Simulation summary

Task: estimate the PBEsol+DMFT result for Ca2Co3PdGe2P2 (C2).
Answer: largest lasting moment of a d shell in the paramagnet 0.431 μB, largest instantaneous moment of a d shell 1.425 μB and mass enhancement of the quasiparticles 1.579

Q: What does PBEsol+DMFT give for orthorhombic La2Cu2O5 (Pbam, no. 55) ((100) biaxial strain, ε = -1.6%)?
A: The largest lasting moment of a d shell in the paramagnet is 0.773 μB and the largest instantaneous moment of a d shell is 0.918 μB.